First-principles data

a-InZnO (In:Zn = 1:3), In atom (bonded to 5 O at 2.09 to 2.24 Å), defect-free quenched configuration #7 / r2SCAN with semicore states (remark: such values missed their lab check, which had only other elements; a learned potential made the glass) / ¹¹⁵In nuclear quadrupole coupling constant (C_Q): 395 MHz
α-cristobalite SiO2(101) with 4.9 OCH3 per nm², etch step (*O)3Si(OCH3) + HF(g) + HF(g) → (*O)3SiF + CH3OH(g) + HF(g) (HF replacing OCH3, with a second HF as the proton's relay), 1.63 nm² supercell / transition-state theory on RPBE//r2SCAN+rVV10 (remark: r2SCAN+rVV10 missed its lab check on barriers) / log10 of the elementary-step rate constant in s⁻¹ from the adsorbed state at T = 25 °C: -11.5 / log10 of the elementary-step rate constant in s⁻¹ from the adsorbed state at T = 250 °C: -2.1 / log10 of the elementary-step rate constant in s⁻¹ from the adsorbed state at T = 600 °C: 2.9
tetragonal (P42/nmc) Hf0.5Zr0.5O2 with Gd on 12.5% of the cation sites, Si on 6.25% of the cation sites and compensating vacancies on 3.12% of the O sites, stress-free, one quasi-random Hf13Zr13Gd4Si2O62 cell / DFT-HSE06 (remark: not checked against measurements; the tetragonal cell is distorted, and is tetragonal only on average; 4f levels left out) / calculated band gap (counting any defect levels): 5.6 eV
iridium oxide in P4_2/mnm, interstitial Ar atom (Ar_i), p(Ar) = 1 bar, compound formation neglected / r2SCAN+rVV10 on rescaled r2SCAN geometries (remark: not checked against measurements) / log10 of the equilibrium concentration of dissolved Ar in atoms per host atom at 100 °C: -128.3 / log10 of the equilibrium concentration of dissolved Ar in atoms per host atom at 400 °C: -74.4 / log10 of the equilibrium concentration of dissolved Ar in atoms per host atom at 800 °C: -49.4
gaseous AlMe(vinyl), name: methyl(vinyl)aluminium / G0W0@ωB97X-D3(BJ)//ωB97X-D3(BJ) (remark: not checked against measurements) / negative of the energy of occupied level 7 relative to vacuum, counted from the highest, degenerate levels grouped: 14.1 eV / negative of the energy of occupied level 8 relative to vacuum, counted from the highest, degenerate levels grouped: 15.8 eV / negative of the energy of occupied level 9 relative to vacuum, counted from the highest, degenerate levels grouped: 18.8 eV / negative of the energy of occupied level 10 relative to vacuum, counted from the highest, degenerate levels grouped: 22.0 eV / negative of the energy of occupied level 11 relative to vacuum, counted from the highest, degenerate levels grouped: 24.0 eV
ZrCl2 on Al-terminated ZrAl3(110) with the ZrAl₃-type (D0₂₃) structure / rev-vdW-DF2 / shortest Zr-Al distance (adsorbate Zr, surface Al): 2.82 Å / shortest Cl-Al distance (adsorbate Cl, surface Al): 2.54 Å / maximum Zr–Cl bond distance in the adsorbate: 2.48 Å
Ti(C6H6)2 adsorbed on Si/Ti-terminated Ti5Si3(0001) / r2SCAN+rVV10//rev-vdW-DF2 (remark: the same calculation in rev-vdW-DF2 missed its lab check on binding energies; run without spin, with rev-vdW-DF2's change with spin added) / adsorption free energy in the harmonic approximation at 200 °C and 10 Pa: -1.27 eV / adsorption free energy in the harmonic approximation at 300 °C and 10 Pa: -0.97 eV / adsorption free energy in the harmonic approximation at 400 °C and 10 Pa: -0.67 eV
amorphous In-Ga oxide (In:Ga = 1:2), O atom (bonded to 2 In and 1 Ga; 2.94 Å from the defect) at interstitial H (charge -1; as a hydroxyl; nearest metals Ga at 2.4 Å, Ga at 2.5 Å, Ga at 2.6 Å, Ga at 2.6 Å and In at 2.8 Å) / DFT-r2SCAN (remark: such values missed their lab check; a learned potential made the glass; metals trap two of the electrons, and in HSE06 such forms are almost never as stable as charge +1; includes a lasting rearrangement of the glass) / ¹⁷O NMR quadrupolar coupling parameter C_Q: 6.39 MHz / asymmetry η_Q of the quadrupole coupling tensor: 0.38
RhCl(PF3)2* dissociation to Rh(PF3)2* + Cl* on Cl/Rh(211) with an initial coverage of 5.6 Cl atoms/nm², 1.78 nm² surface supercell / optB88-vdW//rev-vdW-DF2 (remark: the same calculation in rev-vdW-DF2 missed its lab check on clean surfaces' barriers; a bond is so stretched that an adsorbate may be little more than its pieces; an adsorbed state may be short-lived; it may split as it lands; the saddle has no imaginary mode on a rigid slab) / activation energy from the adsorbed reactant: 0.22 eV
aqueous H3O⁺-assisted acid hydrolysis of the Si-H bond in the Si model cluster Si(SiH3)(OH)2-H, direct reaction in 1 M etchant without forming an adduct, 3 extra explicit solvent waters / r2SCAN-D4/SMD//B3LYP-D4 (remark: this method missed its lab check; probably too high, as the hydronium must stay beside the bond) / complexation free energy at 25 °C (reactant complex minus separated reactants): 23.6 kJ/mol / ΔG(separated reactants → TS) at 25 °C for Si–H rupture accompanied by Si–O formation and 2 H transfers: 91.3 kJ/mol / ΔG(separated reactants → product complex) at 25 °C: -53.4 kJ/mol
MgZnSe2 in P-4m2, Fe-for-Mg substitution (Fe_Mg), ordered alloy, under the most favorable growth conditions for the defect, Δμ_Fe = -0.36 eV and Δμ_Mg = -2.52 eV relative to the elemental phases / r2SCAN+rVV10 with HSE06 band edges (remark: the defect may not keep this charge in a larger cell; not checked against measurements) / formation energy (charge +2, Fermi level at VBM): -0.17 eV
corundum-type gallium oxide, vanadium-for-Ga substitution / DD-RSH-CAM / d_NN(V–O) at q = +2: 1.72 Å / V off-site displacement, q = +2: 0.00 Å / d_NN(V–O) at q = +1: 1.76 Å / V off-site displacement, q = +1: 0.07 Å / d_NN(V–O) at q = 0: 1.97 Å / V off-site displacement, q = 0: 0.03 Å
Ni(dmap)2 adsorbed on Al/Ni-terminated NiAl(110) precovered with 21.9 Ni per nm², 1.64 nm² cell, dmap: 1-dimethylamino-2-propoxide / rev-vdW-DF2 (remark: this method missed its lab check on clean surfaces; it binds differently on the clean surface) / change in E_ads with respect to the pristine surface (positive = less strongly bound): -0.75 eV
CHCHCHCHCH adspecies on the Al termination of Ni2Al3(10-11) / RPBE//rev-vdW-DF2 (remark: the same calculation in rev-vdW-DF2 missed its lab check) / ΔE_form (ref. CH4(g) and H2(g)): 6.05 eV
hydroxyl-covered anatase TiO2(001) with a terminal OH density of 4.7 × 10¹⁴ cm⁻², C atom (in C11H19O2Ti; bonded to 3 H and C; 4.4 Å above the adsorbate-free surface's top heavy atom; one of 3 alike) of the adsorbed product of the step O-Ti(C5Me5)(OMe)2* + H2O → O-Ti(C5Me5)(OH)(OMe)* + MeOH (earlier: Ti(C5Me5)(OMe)3 binds at O-H and loses OMe as MeOH), surface coverage 0.78 nm⁻² / r2SCAN+rVV10 (remark: the real surface's full reconstruction is left out; the product may have lower forms) / carbon–hydrogen bond length: 1.09 Å / bonded C–C distance: 1.49 Å
gallium arsenide in F-43m, B dopant on the Ga sublattice at the As-core Lomer dislocation (pure edge), Burgers vector 1/2⟨110⟩, line along ⟨110⟩, glide plane (001), core structure: 5/7 ring, one defect per 16.0 Å of line / HSE06 on r2SCAN geometries (remark: the same calculation in r2SCAN missed its lab check in Si; the crystal between the cell's cores is strongly sheared) / binding energy to the dislocation in charge state 0 (positive = attractive): 1.02 eV